DFT results

| crystal | symmetry | method | calculated smallest valence-to-conduction band gap at the same k-point [eV] |
|---|---|---|---|
| Rb2Sn2O3 | #166 | PBE | 1.227 |